Calculated properties

free-standing α-Al2O3(10-10) slab (corundum, R-3c) with 12 cation layers, Miller indices refer to a 4.8 × 4.8 × 13.0 Å cell, 2 O per 62 Å² cell on each surface replaced by 2 Cl each | r2SCAN+rVV10 (remark: not checked against measurements) | average bond length d_avg of Cl at the surface (cation coordination number 1): 2.13 Å | mean q_Bader of surface Cl bound to 1 cation: -0.81 e | mean surface M–(μ_2-Cl) bond distance: 2.38 Å | mean Bader charge of 2-coordinate chlorine at the surface: -0.82 e | mean surface M–(μ_3-O) bond distance: 1.83 Å | mean Bader charge of 3-coordinate oxygen at the surface: -1.65 e